Computed values

At the SevenNet-l3i5 (machine-learned potential) level, orthorhombic Ru3CoAgAl4 (space group Fmm2) (biaxial ε∥ = +1.2%, (001) plane) shows a mean atomic volume of 14.3 Å3/atom.

According to HSE06, cubic Mn4N (space group Pm-3m) has a N(E) within ~0.2 eV of EF of 0.516 states/eV per atom, a DOS spin polarization near EF of -81.85 % and a largest on-site spin moment of 4.181 μ_B. Measurements on it find an ordered moment of 3.85 μB (ε, for Mn, 77 K, corner site Mn I (0,0,0), neutron diffraction).

At the DD-r2SCANH level, C15H10O2 (space group P-1) (at 0.5 GPa) shows a calculated smallest direct gap of 3.390 eV.

According to HSE06, monoclinic La4ScSbSe2 (space group P2/m) has a calculated band gap Eg of 0.00 eV.

According to BLYP, Ba2BiPbS6 (space group P4/mmm) has a mean atomic volume of 32.0 Å3/atom.

According to optPBE-vdW, orthorhombic C2N2S3 (space group Pnma) (under 2 GPa) has an effective mass of electrons of 0.76 mₑ.

According to r2SCAN, orthorhombic Ti2Pd2InSb (space group Ama2) (under 2.5 GPa) has a mean atomic volume of 19.3 Å3/atom.

According to SevenNet-l3i5 (machine-learned potential), tetragonal La3Au2 (space group I4/mmm) (remark: doubtful: it relaxed to a cell whose proportions differ from the given one's by over 8%) has a softest optical mode frequency at q = 0 (negative if unstable) of 22.43 cm^-1.

According to r2SCAN, tetragonal Sc3CoMn2 (space group P4/mmm) (remark: doubtful: it includes the strain energy of another functional's geometry) has a heat of formation of -0.07 eV per atom.

At the PBEsol level, trigonal PtAuAs2 (space group P-3m1) (remark: without LO-TO splitting) shows a highest Γ-point phonon frequency of 172 cm^-1.

According to PBEsol, rhombohedral Fe4CoAl2 (space group R-3m) (under 2 GPa) has a lattice parameter a of 3.948 Å, a lattice constant c of 17.25 Å, a ρ of 7.197 g/cm3, an average nearest-neighbor distance of 2.383 Å, a shortest center-to-vertex distance in the Al coordination polyhedron of 2.426 Å and a maximum first-shell Al–neighbour separation r_max of 2.822 Å.

At the BEEF-vdW level, Sr2Mg5Si3 (space group P4mm) shows a N(E) within ~0.2 eV of EF of 0.253 states/eV per atom.

According to r2SCAN+D3(BJ), monoclinic CF4 (space group C2/c) (under 2 GPa) has a softest optical mode frequency at q = 0 (negative if unstable) of 58.47 cm^-1.

At the SevenNet-0 (machine-learned potential) level, rhombohedral SrOsF6 (space group R-3m) (remark: without LO-TO splitting) shows a highest Γ-point phonon frequency of 572 cm^-1.

At the HSE06 level, cubic Ir7Co (space group Fm-3m) shows a N(E) within ~0.2 eV of EF of 0.561 states/eV per atom, a DOS spin polarization near EF of -7.51 %, a GH of 222.5 GPa, a Hill-averaged Young's modulus of 551.0 GPa, an elastic stiffness coefficient c11 of 575.9 GPa and an elastic stiffness coefficient c12 of 238.4 GPa.

According to RS-DDH, monoclinic Mg2SnO4 (space group C2/m) (-0.75% strain applied along the [100] axis) has a calculated band gap Eg of 5.20 eV.

According to PET-OMat-S (machine-learned potential), VMnFeGa (space group F-43m) has a longitudinal sound velocity vl (polycrystalline) of 6.318 km s⁻¹, an isotropic aggregate VS of 3.444 km s⁻¹ and a Debye temperature from elastic constants of 499.5 K.

According to PBEsol, orthorhombic Ag2Cu7 (space group Immm) has a lattice parameter a of 2.681 Å, a b-axis length of 3.379 Å, a lattice constant c of 25.02 Å, a ρ of 9.677 g/cm3 and an average nearest-neighbor distance of 2.530 Å.

According to CHGNet 0.3.0 (machine-learned potential), orthorhombic MgCu2TiTe4 (space group Amm2) has a mean atomic volume of 29.2 Å3/atom.

At the rev-vdW-DF2 level, monoclinic Hf3SSe3Te2 (space group Cm) (biaxial ε∥ = +0.8%, (100) plane) shows a N(E) within ~0.2 eV of EF of 0.110 states/eV per atom, a strain-induced change in total energy of 0.442 meV per atom and an average in-plane normal stress (+ tensile, − compressive) of 0.427 GPa.

At the optPBE-vdW level, rhombohedral CaSiF6 (space group R-3) (remark: doubtful) shows a directionally averaged hole effective mass (harmonic mean) of 8.076 mₑ.

According to r2SCAN, rhombohedral In5Ga2PSb6 (space group R3m) (+2% (0001) biaxial strain, out-of-plane dimension fixed) has a strain-induced change in total energy of 8.646 meV per atom and an average in-plane normal stress (+ tensile, − compressive) of 2.097 GPa.

According to r2SCAN+D3(BJ), 3R-MoSe2 (space group R3m) (-2% uniaxial strain along [0001]) has a calculated smallest direct gap of 1.539 eV. In the lab, unstrained MoSe2 (2H, P63/mmc) shows a smallest direct gap of 1.69 eV (single crystal, 77 K, A exciton series limit, E perpendicular to c, exciton absorption series).

At the HSE06 level, cubic TaIrCo4 (space group F-43m) shows a N(E) within ~0.2 eV of EF of 0.449 states/eV per atom, a DOS spin polarization near EF of -80.11 % and a largest on-site spin moment of 2.144 μ_B.